Calculated properties

Compound	Case	Functional	Remark	⁷¹Ga C_Q [MHz]	ηQ
non-crystalline In-Ga oxide of metal composition In:Ga = 1:1	Ga atom (with a share of the trapped electrons; neighbours O at 1.89, 1.92 and 1.94 Å; nearest metal In at 2.60 Å; 1.66 Å from the defect) at an O vacancy with one H 2.1 Å away (charge -1; as H on metal; the missing O was bonded to 3 Ga; the metals nearest to the vacant site are Ga at 1.7 Å, In at 1.7 Å, Ga at 2.7 Å, Ga at 3.3 Å and Ga at 3.4 Å)	LAK on r2SCAN geometries	such values missed their lab check; a learned potential made the glass; metals trap two of the electrons, and in HSE06 such forms are almost never as stable as charge +1; includes a lasting rearrangement of the glass	-27.1	0.45